DFT results

Na₂LiNpBr₆ (R3) by r2SCAN+U → nearest neighbours (Li–Br) 2.73 Å, nearest neighbours (Np–Br) 2.89 Å, nearest neighbours (Na–Br) 2.90 Å
AgZnF₃ (P4/mbm) by r²SCAN → nearest neighbours (Zn–F) 2.02 Å, nearest neighbours (Ag–F) 2.49 Å
La₆Ir₂In (C2/m) by r²SCAN → nearest neighbours (La–Ir) 2.64 Å, nearest neighbours (La–In) 3.46 Å
BaNi₂In (P6₃/mmc) by r²SCAN → nearest neighbours (Ni–In) 2.57 Å, nearest neighbours (Ba–Ni) 2.98 Å